First-principles data

## Al2AsSb [R3m], +0.8% biaxial strain in the (10-10) plane
SevenNet-0 (machine-learned potential) results
min. optical phonon freq. at Γ (imag. as negative): 66.69 cm^-1